Calculated properties

| crystal | system | method | remark | energy relative to the polar Pca21 film [meV per formula unit] |
|---|---|---|---|---|
| Al-doped antipolar orthorhombic Pbca HfO2 with 6.25% Al on the cation sites and 1.56% charge-compensating O vacancies on the O sites | epitaxially strained to the (111) plane of the polar phase at -1% biaxial strain, in its own lowest-energy orientation, single Hf30Al2O63 SQS | LDA | not checked against measurements | -5.6 |
| tetragonal (P42/nmc) ZrO2 doped with 6.25 at.% Si (cation basis) | epitaxially strained to the (111) plane of the polar phase at -2% biaxial strain, in its own lowest-energy orientation, single Zr30Si2O64 SQS | r²SCAN+rVV10 | this method missed its lab check; the polar phase is strongly distorted | -71.9 |
| Hf0.5Zr0.5O2:Mg (Pca2₁, 3.12% cation-site substitution, 1.56% of O sites vacant for charge balance) | epitaxially strained to the (111) plane of the polar phase at +1% biaxial strain, in its own lowest-energy orientation, single Zr16Hf15MgO63 SQS | r²SCAN | not checked against measurements | 0.0 |
| o-HfO2 (Pca2₁, polar) | epitaxially strained to the (011) plane of the polar phase at +2% biaxial strain, in its own lowest-energy orientation | LDA | not checked against measurements | 0.0 |
| monoclinic HfO2 (P21/c) alloyed with Ti at 6.25% of the metal sites | epitaxially strained to the (111) plane of the polar phase at +2% biaxial strain, in its own lowest-energy orientation, single Hf30Ti2O64 SQS | r²SCAN+rVV10 | not checked against measurements | -14.3 |
| Sc-doped antipolar orthorhombic Pbca Hf0.5Zr0.5O2 with 6.25% Sc on the cation sites and 1.56% charge-compensating O vacancies on the O sites | epitaxially strained to the (111) plane of the polar phase at +1% biaxial strain, in its own lowest-energy orientation, single Hf15Zr15Sc2O63 SQS | HSE06 on r²SCAN+rVV10 geometries | not checked against measurements | -4.9 |
| monoclinic Hf0.5Zr0.5O2 (P21/c) | epitaxially strained to the (001) plane of the polar phase at +3% biaxial strain, in its own lowest-energy orientation, single Hf16Zr16O64 SQS | HSE06 on r²SCAN+rVV10 geometries | not checked against measurements | -128.7 |
| Y-doped antipolar orthorhombic Pbca ZrO2 with 6.25% Y on the cation sites and 1.56% charge-compensating O vacancies on the O sites | epitaxially strained to the (001) plane of the polar phase at -1% biaxial strain, in its own lowest-energy orientation, single Zr30Y2O63 SQS | GGA-PBEsol | not checked against measurements | -10.9 |